Ga4Al4Se7S (No. 156), neutral Se on the Ga site (site 3 of 4), 48-atom supercell; r²SCAN+D3(BJ); computed widest gap near the Fermi level 1.111 eV; computed gap between filled and empty levels 0.000 eV
ZrTi2N3 (P-3m1), neutral Zr vacancy, 48-atom cell; DFT (r2SCAN); mean outward shift of the defect site's first shell of neighbours 0.058 Å; largest shift of a host atom 0.095 Å
La2GeS5 (No. 55), (100) slab, 11.6-Å-thick slab; hybrid DFT (HSE06) (remark: doubtful: it includes the strain energy of another functional's geometry); surface energy 0.44 J/m2
La2Ir2Pt2P3 (No. 119); DFT (r2SCAN); lattice constant a 4.109 Å; lattice constant c 19.52 Å; density 11.54 g/cm³; mean distance to the nearest neighbour 2.547 Å; shortest distance between two atoms 2.342 Å
cesium lead bromide (No. 63), (100) slab, 8.9-Å-thick slab; DFT (LDA); computed band gap 2.68 eV
RuIrCu (No. 129); DFT (r2SCAN); formation energy 0.04 eV/atom
ordered Rb1.5K0.5S (No. 115); hybrid DFT (HSE06); computed widest gap near the Fermi level 2.919 eV; computed gap between filled and empty levels 2.919 eV
MgLa3In12 (No. 123), Hf replacing La (site 1 of 2), substitution level 1/6; hybrid DFT (HSE06) (remark: doubtful); substitution energy 2.16 eV
Ag9Cu3Sn4 (No. 6); r²SCAN+D3(BJ)-ATM (remark: doubtful: the k-mesh, or the interpolation on it, may be too coarse); density of states within about 0.4 eV of the Fermi level 0.274 states/eV per atom
V3Mo3Sb2 (No. 155), (10-10) slab, 4.1-Å-thick slab; PET-OMAD-S (machine-learned potential); surface energy 1.89 J/m2
Nb4AlC3 MAX phase, Li replacing Al, 12.5% Li doping; DFT-PBEsol; density of states within about 0.4 eV of the Fermi level 0.259 states/eV per atom
ordered Hg0.75Zn0.25Se (No. 121); DFT (r2SCAN); formation energy -0.40 eV/atom
Ti2RuNi2Al5 (No. 123), (110) slab, 4.1-Å-thick slab; DFT-PBEsol; density of states within about 0.2 eV of the Fermi level 0.775 states/eV per atom; spin polarisation near the Fermi level -2.86 %; largest spin moment on one atom 0.654 μB
Ni3Ga2Al (No. 123), (110) slab, 6.1-Å-thick slab; DFT (r2SCAN); mean distance to the nearest neighbour 2.439 Å; distance between the film's outermost nuclei 4.410 Å; shortest distance between two atoms 2.381 Å
ZrMoO4 (I41/amd), (110) surface, 7.0 Å film; DFT-PBEsol; electron affinity 3.22 eV
Y2CS (No. 194), (11-20) slab, 3.7-Å-thick slab; DFT-PBEsol; ionization energy 3.07 eV